1. AlFeMnW [F-43m]: DFT (PBEsol) elastic constant C44 152.5 GPa, ν (Hill average) 0.262, polycrystalline longitudinal elastic wave velocity vl 6.529 km/s, transverse elastic wave velocity in the polycrystal 3.710 km/s, Debye temperature from elastic wave velocities 533.5 K
2. C4SiTa2W [P3m1]: PET-OMAD-S (machine-learned potential) elastic constant C44 47.79 GPa, ν (Hill average) 0.358, polycrystalline longitudinal elastic wave velocity vl 5.613 km/s, transverse elastic wave velocity in the polycrystal 2.642 km/s, Debye temperature from elastic wave velocities 379.3 K